Formula, Space group, System, Method, Result
AuSiAs, "C2, #5", -, r²SCAN, band gap pressure coefficient 25.3 meV/GPa; computed hydrostatic deformation potential of the gap (dE_g/dlnV) -1.84 eV; computed derivative of the smallest direct gap with respect to ln V 1.24 eV; bulk modulus B 72.5 GPa
Y6SnS4, "Cmcm, #63", 119Sn Mössbauer parameters, r²SCAN, isomer shift at Sn nuclei (CaSnO3 or SnO2 standard) 1.79 mm/s; nuclear quadrupole splitting of Sn 1.06 mm/s; Vzz at the Sn nucleus -12.1 ×10²¹ V/m²; EFG asymmetry (Sn) 0.61